formula  symmetry  system  theory  remark  result
bare monoclinic HfO2(-111)  -  C atom (bonded to 3 H and C; 2.3 Å above the adsorbate-free surface's top heavy atom) of intact adsorbed AlEt3, coverage 0.76 per nm²  HSE06 ΔSCF on r2SCAN+rVV10 geometries  its lab check passed, but had no case like this  C 1s core-level binding energy (CLBE, from the surface's pre-adsorption vacuum level, aligned to one measured peak) 289.32 eV
reaction Cu(Me-amd)* → Cu(CH3NC(CH3)NCH2)* + H* on Al-terminated θ-CuAl2(001)  -  Me-amd: N,N'-dimethylacetamidinate  rev-vdW-DF2  the surface itself rearranges  C–H distance in the transition state, breaking bond 1.77 Å; ν_imag of the transition state (magnitude, slab frozen) 533 1/cm; transition-state net Bader charge of the adsorbate -3.00 e; ZPE correction to the forward barrier -0.19 eV
Cl- and NH-capped β-Si3N4(0001) (6.0 and 6.0 sites/nm², respectively)  -  (dimethylamino)trimethylsilane adsorbed, surface cell area 1.50 nm²  transition-state theory on optB88-vdW//r2SCAN+rVV10  not checked against measurements  log10 k_des (k_des in s⁻¹) for desorption of the intact molecule at 150 °C 10.9; log10 k_des (k_des in s⁻¹) for desorption of the intact molecule at 250 °C 12.0; log10 k_des (k_des in s⁻¹) for desorption of the intact molecule at 350 °C 12.7; log10 k_des (k_des in s⁻¹) for desorption of the intact molecule at 450 °C 13.1
amorphous oxide of In and Zn in the atomic ratio 1:3  -  O atom (bonded to 1 In and 3 Zn; 3.28 Å from the defect) (the higher in shift of 2 such) at an O vacancy holding one H (charge -1; as H on metal; the missing O was bonded to 4 Zn; nearest metals Zn at 1.3 Å, Zn at 1.7 Å, Zn at 1.7 Å, Zn at 2.8 Å and In at 3.3 Å)  r²SCAN  not checked against measurements; a learned potential made the glass; it may ionize in a larger cell; metals trap two of the electrons, and in HSE06 such forms are almost never as stable as charge +1; includes a lasting rearrangement of the glass; without the cell's charged background, about 0.2 eV higher per unit of positive charge; with the core hole its sign may differ  O 1s XPS binding energy shift (initial-state approximation) referenced to the mean of all O sites in the defect-free film -0.37 eV; ΔEB(O 1s, initial state) with respect to the same site in the defect-free cell -0.22 eV
Si(100)-(2×1) passivated with one H per dimer atom (two per dimer)  -  etch step (*Si)SiF3 + HF(g) → *SiH + SiF4(g) (HF breaking the last Si-Si back bond; once the site has reacted with 2 HF), 1.18 nm² supercell  r2SCAN+rVV10  this method missed its lab check on barriers  reaction barrier with respect to the adsorbed reactant 1.45 eV; transition-state energy relative to the separated reactants 1.18 eV; reverse activation energy from the adsorbed products 2.96 eV; effective activation energy Ea,eff (largest uphill climb from any state to a later one, desorption included) 1.45 eV
thermal ALD of Mo on Mo(110) from MoH2(EtCp)2, then O3, then H2  -  doses: 10 Pa for 2 s then 100 Pa for 10 s then 100 Pa for 10 s, with 5 s purges  a mean-field microkinetic model on rev-vdW-DF2 (worse than guessing on published processes)  this model missed its lab check; the precursor already loosens a ligand as it lands; the model has no sink for the precursor's carbon, so any that stays limits growth; saturation is unsure, as dense layers rebuild the surface; rests on which adsorbates are assumed to crowd each other; the precursor may go on decomposing, so the real window may end far lower; the film may be impure  minimum ALD-window substrate temperature (50–400 °C scanned) 375 °C
amorphous SiO2 with 4.1 OH groups/nm²  -  F atom (in CF2; bonded to C; one of 2 alike) of reacted CF2 (inserted into a surface Si-O bond), adsorption density 0.69 nm⁻²  HSE06 ΔSCF on r2SCAN+rVV10 geometries  not checked against measurements; one small patch, and a learned potential made the glass; the surface is metastable, as it has a lower form; other products may be lower  chemical shift ΔEb of the fluorine 1s binding energy relative to fluorine bonded to carbon in CF2 vapour -3.14 eV
bixbyite In2O3  Ia-3  Mg on In's site, charge +1, spin 1, on the In site with 6 O at a mean 2.19 Å, about C1 symmetry, nucleus: In with 5 O at 2.08 to 2.20 Å, 2.53 Å from the atom with the most spin  HSE06  a lower, rearranged state exists; the isotropic part lacks core polarization  smallest-magnitude principal component of the indium-115 hyperfine interaction -129 MHz; indium-115 hyperfine tensor eigenvalue with the second-largest absolute value -132 MHz; largest-magnitude principal value of the ¹¹⁵In hyperfine tensor -134 MHz
clean ruthenium (0001) surface  -  reaction [C5H6O2]H* + Hf(NEtMe)4 → [C5H6O2]Hf(NEtMe)3* + HNEtMe (Hf(NEtMe)4 = tetrakis(ethylmethylamido)hafnium) at a full inhibitor layer of acetylacetone (enol) (bound by Hacac → C5H7O2* + ½ H2; 2.5 per nm²), less one molecule per cell,, 1.57 nm² supercell, gas pressure 10 Pa  transition-state theory on rev-vdW-DF2//r2SCAN+rVV10  not checked against measurements; with estimated vibrations  Arrhenius activation energy referenced to the adsorbed state at 250 °C 0.08 eV; log10[k(250 °C)/s⁻¹] for the adsorbed precursor state reacting 8.9; lg(k_rev/s⁻¹), T = 250 °C 5.3; log10 of the fraction of impinging molecules that react at 250 °C -1.8
acidic hydrolysis of the Si-Si bond of Si(SiH3)(OH)2-SiH3 (Si cluster model) by H3O⁺(aq)  -  microsolvated by 3 additional H2O, c(etchant) = 1 mol/L, direct path without an adduct  ωB97M-V/SMD//B3LYP-D4  this method missed its lab check; the change with temperature is unreliable; probably too high, as the hydronium must stay beside the bond  activation free energy at 80 °C (largest rise from the reactants or any earlier minimum) 147.7 kJ mol⁻¹; log10 of the Eyring rate constant per bond (s⁻¹) at 80 °C and 1 M etchant -9.0; activation free energy at 160 °C (largest rise from the reactants or any earlier minimum) 164.7 kJ mol⁻¹; log10 of the Eyring rate constant per bond (s⁻¹) at 160 °C and 1 M etchant -6.9
amorphous InGaZnO4  -  O atom (bonded to 2 In and 1 Zn; 3.27 Å from the defect) at interstitial H (charge +1; as a hydroxyl; nearest metals Ga at 2.5 Å, In at 2.6 Å, In at 2.7 Å, In at 2.9 Å and Ga at 2.9 Å)  LAK on r2SCAN geometries  such values missed their lab check; a learned potential made the glass; includes a lasting rearrangement of the glass  ¹⁷O C_Q 5.04 MHz
gas-phase dissociative ionization e⁻ + BH3(PMe3) → BH2(PMe3) + H⁺ + 2 e⁻  -  -  r2SCAN-D4//ωB97X-D3(BJ)  not checked against measurements  thermodynamic threshold (T = 0 K) 17.35 eV
gaseous WO2(OMe)2  -  name: dimethoxodioxotungsten  ωB97M-V without VV10//ωB97X-D3(BJ)  -  permanent electric dipole moment 3.42 D
3-atom iridium nucleus on the clean α-MoO3(010) surface  -  unreacted on the surface  rev-vdW-DF2  the same calculation in r2SCAN+rVV10 missed its lab check  energy of the heaped or upright form less the flat-lying form 1.13 eV
fcc Ir  -  (110) single crystal, in-plane transport perpendicular to [1-10], fully diffuse surface scattering (p = 0)  r2SCAN + a Boltzmann size-effect model  not checked against measurements  electrical resistivity at T = 295 K for a square cross-section interconnect line with 5 nm width 13.7 uOhm cm; electrical resistivity at T = 295 K for a square cross-section interconnect line with 10 nm width 9.06 uOhm cm; electrical resistivity at T = 295 K for a square cross-section interconnect line with 20 nm width 6.75 uOhm cm
hexagonal wurtzite GaN containing scandium on 25% of cation sites, arranged as whole columns along [0001]  -  Ga36Sc12N48 cell at its equilibrium lattice parameters  r2SCAN+rVV10  -  mean Born effective charge of gallium at right angles to the c axis 2.69 e; mean Z*zz of Ga (z ∥ c) 2.76 e; mean Born effective charge of scandium at right angles to the c axis 3.06 e; mean Z*zz of Sc (z ∥ c) 3.30 e; mean Born effective charge of nitrogen at right angles to the c axis -2.78 e; mean Z*zz of N (z ∥ c) -2.89 e
OH⁻ attack in aqueous solution that breaks the Si–Si bond of SiF-Si below the dimer of a nine-atom Si(100) cluster passivated with hydrogen  -  plus 3 explicit H2O, etchant conc. 1 M, proceeding associatively  PBE0-D3(BJ)/SMD//B3LYP-D4  this method missed its lab check; the change with temperature is unreliable  log10 of the Eyring rate constant per bond (s⁻¹) at 80 °C and 1 M etchant 5.0
SiGe:P (F-43m, N_P = 2.2×10²⁰ cm⁻³, 0.926% of Ge sites)  -  ordered alloy supercell, periodic charge-neutral doping, pristine r2SCAN lattice constants, SOC not included  r²SCAN  the same calculation in HSE06 missed its lab check  theoretical band gap change of the undoped host at the same electron concentration in a jellium background -0.002 eV; optical effective mass of the undoped host with the same number of electrons added in a jellium background 0.315 m_e; bare plasma energy of the jellium-doped host at the same electron density 0.974 eV
an isolated pair of neutral Sr and Tc atoms  -  lowest electronic state found, spin-unrestricted  scalar-relativistic r2SCAN  spin-contaminated, so the true ground state's may differ  twice the total spin projection (2S_z) at 0.35 Å 1; twice the total spin projection (2S_z) at 2.2 Å 3; twice the total spin projection (2S_z) at 2.4 Å 3
bare (10-10) face of AlN  -  F atom (in F3Si; bonded to Si; one of 2 alike) of reacted SiF4 (split into F3Si (on Al and N) and F (on Al)), adsorption density 1.08 nm⁻²  r2SCAN ΔSCF on r2SCAN+rVV10 geometries  its lab check passed, but had no case like this; other products may be lower  F 1s core-level binding energy (CLBE, from the surface's pre-adsorption vacuum level, aligned to one measured peak) 692.14 eV
Ti2PbC  No. 194  relaxed using the r2SCAN functional  PBEsol  -  ρλ along the a axis at constant λ 9.81 ×10⁻¹⁶ Ω m²; c-axis ρ₀λ figure of merit in the constant-mean-free-path approximation 34.0 ×10⁻¹⁶ Ω m²; ρ0λ from the directionally averaged conductivity in the constant-mean-free-path approximation 12.9 ×10⁻¹⁶ Ω m²
Cu2O(100) with 5.6 bridging OH per nm² (a model of copper's native oxide)  -  reaction [C2H3O2]* + MoCl5 → Cl* + [C2H3O2]MoCl4* at a full inhibitor layer of acetic acid (bound by AcOH + OH* → C2H3O2* + H2O; 5.6 per nm²), 1.43 nm² cell, gas at 10 Pa  transition-state theory on HSE06-D3(BJ)//r2SCAN+rVV10  not checked against measurements; from a constrained structure, not a true saddle; its electronic state is in doubt; the product can fall back, so it assumes a further step that takes 1 s; the top may be a constrained point on the way into the layer; with estimated vibrations  log10 of the net rate per site in s⁻¹ at 250 °C, for this reaction in the absence of competing ones -2.9; log10 of the net rate per site in s⁻¹ at 400 °C, for this reaction in the absence of competing ones -5.1; log10 of the net rate per site in s⁻¹ at 550 °C, for this reaction in the absence of competing ones -6.6
polar orthorhombic (Pca21) Hf0.5Zr0.5O2 with Mg on 6.25% of the cation sites and compensating vacancies on 3.12% of the O sites  -  (111) film, εxx = εyy = +2%, single SQS cell (Hf15Zr15Mg2O62)  r2SCAN+rVV10  -  average effective coordination number of O 3.3; mean bond length of oxygen atoms 2.138 Å
IrAl  No. 221  suspended (111)-oriented film, 3.03 nm in thickness,, conduction along [10-1] at 300 K, 35 layers of atoms, each face ending in aluminum  PBEsol on rescaled r2SCAN geometries  not checked against measurements  Sharvin conductance per width GSh/W at a Fermi-level offset of -0.2 eV 13.8 G₀/nm; Sharvin conductance per width GSh/W at a Fermi-level offset of -0.1 eV 12.2 G₀/nm; Sharvin conductance per width GSh/W at a Fermi-level offset of +0.1 eV 11.7 G₀/nm; Sharvin conductance per width GSh/W at a Fermi-level offset of +0.2 eV 11.9 G₀/nm
diamond (C)  -  substitutional N dopant (N_C), 1E20 defects/cc, defect charge -1, free-carrier scattering off  PBEsol (partly with r2SCAN force constants) + T-matrix and Boltzmann transport  the same calculation in r2SCAN missed its lab check on dopants that give free carriers; from a small supercell, whose images affect the defect strongly  average phonon-defect scattering rate at 4 THz due to the mass difference only 0.0013 ns⁻¹; average phonon-defect scattering rate at 6 THz due to the mass difference only 0.0067 ns⁻¹; average phonon-defect scattering rate at 8 THz due to the mass difference only 0.023 ns⁻¹; average phonon-defect scattering rate at 12 THz due to the mass difference only 0.16 ns⁻¹; average phonon-defect scattering rate at 16 THz due to the mass difference only 0.94 ns⁻¹; average phonon-defect scattering rate at 24 THz due to the mass difference only 2.6 ns⁻¹
gas-phase reaction Ir(EtCp)(chd) → Ir(chd) + EtCp  -  chd: 1,3-cyclohexadiene  PBE0-D3(BJ)  not checked against measurements  ΔrH(298 K) 517.6 kJ mol⁻¹; reaction entropy at 298 K and 1 bar 221 J/(mol K)
Al3Sc  No. 221  Ag at the Sc position (Ag_Sc)  PBEsol  not checked against measurements  E_f − E_f,min for Ag sites, Al-rich limit bounded by zero native defect formation energy 0.14 eV; E_f − E_f,min for Ag sites, Sc-rich limit bounded by zero native defect formation energy 3.52 eV; formation energy relative to the most stable Ag site, at the midpoint of the chemical potential range 1.83 eV
Al3Ti  No. 139  Ru at the Al position (Ru_Al), Al site (2b) in the TiAl3-type structure  PBEsol + defect scattering theory  not checked against measurements  orientationally averaged specific residual resistivity (dilute limit) 31.8 μΩ cm per at.%
a free-standing (101) film of 12 cation layers cut from polar orthorhombic (Pca21) Hf0.5Zr0.5O2  -  polar axis c, Hf and Zr in alternate planes, with 3 H2O taken up on each face and 1 × (H⁺ taken off on the positive face and H⁺ added on the negative face) per 37 Å² cell  PBEsol on r2SCAN+rVV10 geometries  not checked against measurements  surface energy (mean of both faces, relative to the crystal and free H2O at 0 K) -0.19 J/m2; relative energy ΔE taking the bulk m-phase (P21/c) and isolated H2O at 0 K as zero 19.0 meV per cation; parent-crystal ΔE vs. bulk monoclinic (P21/c) 55.2 meV per cation; energy change per cell on H2O uptake, relative to the bare film (negative if favourable) -9.808 eV
the reaction H2O* + O* → 2 OH* on Si-terminated tetragonal MoSi2(112)  -  -  rev-vdW-DF2  this method missed its lab check; a lower minimum lies just before the saddle; the top lies below the separated reactants or products  ETS − EIS, with the reactants adsorbed separately as the initial state -0.28 eV
amorphous In-Zn oxide (In:Zn = 1:5)  -  O atom (bonded to 1 In and 3 Zn at 1.94 to 2.17 Å), defect-free, quenched sample 2  r2SCAN with semicore states  such values missed their lab check; a learned potential made the glass  ¹⁷O C_Q -1.13 MHz
MoS2 with 4 layers stacked AbA, CaC, AcA, CaC from the bottom up  -  stacking order: bottom → top, anions: uppercase  r2SCAN+rVV10  not checked against measurements  vacuum-aligned VBM at Γ (upper-side vacuum) -5.545 eV; fraction of the VBM probability density in layer 1 from the bottom 15 %; fraction of the VBM probability density in layer 2 from the bottom 43 %; fraction of the VBM probability density in layer 3 from the bottom 34 %; fraction of the VBM probability density in layer 4 from the bottom 8 %; E_CBM(0.53 Γ→K) − E_vac (top side) -4.394 eV